DFT results

Task: estimate the HSE06 hybrid DFT result for Ag2CdSiS4 [Pmn21] (+2.4% shear strain between [010] and [100]).
Answer: ⟨d_NN⟩ 2.286 Å, smallest first-neighbour distance of silicon 2.127 Å and longest Si–X distance (X = first-shell neighbor) 2.145 Å

Q: What does r2SCAN meta-GGA give for Sr2Zn2GeSn [P-6m2, No. 187] (lattice fixed to that of Ba2Zn2GeSn)?
A: The ⟨d_NN⟩ is 2.934 Å and the Sr-site bond length averaged over the 12 nearest neighbours is 3.617 Å.

Q: What does r2SCAN meta-GGA give for LiPd2Sn [Fm-3m] (on the lattice of ZrPd2Sn)?
A: The ⟨d_NN⟩ is 2.855 Å and the Li-site bond length averaged over the 8 nearest neighbours is 2.855 Å.

Task: estimate the r2SCAN meta-GGA result for Li2Ba2ZrS5 [C2/m, No. 12] (under biaxial strain of +1% in the (001) plane, other dimensions fixed).
Answer: ⟨d_NN⟩ 2.563 Å, smallest first-neighbour distance of zirconium 2.536 Å and longest Zr–X distance (X = first-shell neighbor) 2.678 Å

Q: What does r2SCAN meta-GGA give for Sr6SSe3Te2 [C2/m, No. 12] (lattice fixed to that of Ba6SSe3Te2)?
A: The ⟨d_NN⟩ is 3.243 Å and the Sr-site bond length averaged over the 6 nearest neighbours is 3.379 Å.

Task: estimate the r2SCAN meta-GGA result for Y3PdAg2 [P-3m1, No. 164] (lattice fixed to that of Y3PdZn2).
Answer: ⟨d_NN⟩ 3.036 Å and Ag-site bond length averaged over the 14 nearest neighbours 3.264 Å

Task: estimate the r2SCAN meta-GGA result for TaZrMo4 [F-43m, No. 216] (lattice fixed to that of HfZrMo4).
Answer: ⟨d_NN⟩ 2.827 Å and Ta-site bond length averaged over the 16 nearest neighbours 3.172 Å

Task: estimate the r2SCAN meta-GGA result for CuCd2GaS4 [I-4, No. 82] (lattice fixed to that of CuHg2GaS4).
Answer: ⟨d_NN⟩ 2.368 Å and Cd-site bond length averaged over the 4 nearest neighbours 2.556 Å